* LaCo2Ga5 in Immm, (010) surface, 10.2 Å film: LDA density of electronic states g(E) within roughly 0.2 eV on either side of the Fermi level 0.559 states/eV per atom
* magnesium tantalum titanium nitride Mg4Ta3TiN8 in R-3m, no. 166, neutral N vacancy (next to 3 Mg, 2 Ta and 1 Ti), 32-atom cell: r²SCAN density of electronic states g(E) within roughly 0.4 eV on either side of the Fermi level 0.273 states/eV per atom
* Zr2N2S in P-3m1, (11-20) surface, 7.2 Å film: TPSS CBM depth below vacuum 3.18 eV
* Ba5SbP2 in Fmmm, no. 69: HSEsol density of electronic states g(E) within roughly 0.4 eV on either side of the Fermi level 0.445 states/eV per atom
* U2PN2 in P-3m1, no. 164, P-site Se, 1 in 6: LDA density of electronic states g(E) within roughly 0.4 eV on either side of the Fermi level 1.846 states/eV per atom, spin polarization near the Fermi level 25.38 %, total spin magnetic moment of the cell 8.103 Bohr magnetons, maximum atom-resolved spin moment 0.549 Bohr magnetons
* TaTe2Br2 in C2/m, no. 12, Te-site Sb (4-fold site), 1 in 16: SevenNet-0 (machine-learned potential) (remark: doubtful: it includes the strain energy of another functional's geometry) substitutional energy 0.34 eV
* lead oxide PbO2 in Pnnm, no. 58, (100) slab, 12.5 Å film: WC (remark: doubtful: it includes the strain energy of another functional's geometry) E_surf 0.79 J/m2
* strontium magnesium chromium nitride SrMg2CrN4 in Pmn21, no. 31, (110) slab, 8.8 Å film: MS-PBEl CBM depth below vacuum 0.88 eV
* cesium rubidium gallium fluoride Cs2RbGaF6 in Fm-3m, no. 225: r²SCAN lattice parameter a 9.154 angstrom; vs observed: a = 9.129 Å (cubic Fm-3m)
* HfTe3Se in Ama2: r²SCAN density of electronic states g(E) within roughly 0.4 eV on either side of the Fermi level 0.171 states/eV per atom, Voigt–Reuss–Hill shear modulus 24.76 GPa, Young's modulus (Voigt–Reuss–Hill average) 59.06 GPa, E_mix (ref. HfTe4 and HfSe4, both P4/mcc) 2.533 meV/atom, polycrystalline Poisson's ratio ν (Hill average) 0.193, v_L (polycrystal) 3.057 km s⁻¹
* CoPS in P21/c, no. 14, (010) slab, 10.7 Å film: HSE E_vac − E_VBM 5.48 eV
* K2LiAg3V2O8 in P-4, no. 81: r²SCAN (remark: doubtful: it relaxed to a cell whose proportions differ from the given one's by over 8%) volume per atom 14.6 A^3/atom
* In5GaS8 in I-4, neutral In vacancy (6-fold site), 28-atom cell: HSE density of electronic states g(E) within roughly 0.4 eV on either side of the Fermi level 0.086 states/eV per atom
* gallium bismuth oxide GaBiO4 in Cmmm, no. 65: GGA-PBEsol (remark: without LO-TO splitting) highest optical phonon frequency at Γ 675 cm-1
* Mg3TiRh4 in P4/mmm: BEEF-vdW density of electronic states g(E) within roughly 0.4 eV on either side of the Fermi level 0.415 states/eV per atom
* Ca-Ni-Al compound CaNiAl, thin (010)-oriented layer, about 8 Å thick (on the ordered crystal's own axes): HSEsol theoretical E_g 0.00 eV
* Zr-Fe-Pt compound Zr5FePt2 in Pbam, no. 55, (010) slab, 10.3 Å film: HSE theoretical E_g 0.00 eV
* Co-Ni-Cu compound CoNi3Cu2 in P4mm, no. 99: LDA net spin moment 0.48 μB per atom
* Pb5Se2Te3 in Immm, no. 71, Se-site Bi, 1 in 6: r²SCAN lattice parameter a 4.514 angstrom, unit cell dimension b 6.445 angstrom, length of lattice vector c 22.67 angstrom, mean dopant–neighbour distance over the 6 closest atoms 3.207 angstrom, relative change in mean atomic volume 0.775 %
* Hf-Zn-Ga compound Hf2Zn2Ga in Cmmm, no. 65, (110) slab, 4.0 Å film: r²SCAN work function Φ 4.16 eV
* Sn3Ge2Se10 in P-3m1, no. 164: optB88-vdW density of electronic states g(E) within roughly 0.4 eV on either side of the Fermi level 0.339 states/eV per atom
* HfTa2C2 in Immm, (010) surface, 4.3 Å film: r²SCAN E_surf 2.50 J/m2
* niobium molybdenum sulfide NbMoS4 in Cm, no. 8: LDA volume per atom 17.3 A^3/atom
* Al6P2As3Sb in Pm, no. 6: HSE theoretical widest DOS gap near the Fermi level E_F 1.306 eV, theoretical energy separation between the highest filled and lowest empty states 1.306 eV
* Y-Pt-Zn compound Y6PtZn5 in Cmmm, no. 65: HSE density of electronic states g(E) within roughly 0.4 eV on either side of the Fermi level 0.533 states/eV per atom
* indium gallium aluminum phosphide InGaAl2P4 in Pmm2, no. 25: HSE theoretical widest DOS gap near the Fermi level E_F 2.202 eV, theoretical energy separation between the highest filled and lowest empty states 2.202 eV
* Pt-Cu-Sn compound Pt9CuSn2 in P4/mmm, no. 123, Pt-site Ir (site 4 of 4), 1 in 18: GGA-PBEsol density of electronic states g(E) within roughly 0.4 eV on either side of the Fermi level 0.765 states/eV per atom
* AlB2-type ScB2, B-site O, 1 in 16: r²SCAN density of electronic states g(E) within roughly 0.4 eV on either side of the Fermi level 0.250 states/eV per atom
* KScTe4 in P4/nbm: GGA-PBEsol density of electronic states g(E) within roughly 0.4 eV on either side of the Fermi level 0.301 states/eV per atom, Voigt–Reuss–Hill shear modulus 17.84 GPa, Young's modulus (Voigt–Reuss–Hill average) 45.12 GPa, C11 73.28 GPa, C12 45.40 GPa, C13 11.07 GPa
* IrSn4 in Ccce, (010) surface, 23.0 Å film: GGA-PBEsol work function Φ 4.25 eV
* NiSnO3 in R-3, (10-11) surface, 8.6 Å film: HSE net spin moment 0.40 μB per atom
* francium rubidium oxide FrRbO4 in C2/m, no. 12, O-site Cl (site 1 of 2), 1 in 16: MN15-L density of electronic states g(E) within roughly 0.4 eV on either side of the Fermi level 1.255 states/eV per atom